CdAsO2Cl in P21/m by DD-r²SCANH with spin-orbit coupling → calculated VBM–CBM gap 4.8 eV
Ba8Ag7SnTe8F8 in F222, No. 22 by hybrid DFT (HSE06) → calculated VBM–CBM gap 0.7 eV
BaSc2Si3O10 in P21/m, No. 11 by an optimally tuned hybrid with spin-orbit coupling → calculated VBM–CBM gap 8.4 eV
Ba15CuHf16O48 in I4mm by r²SCAN0 → calculated VBM–CBM gap 5.2 eV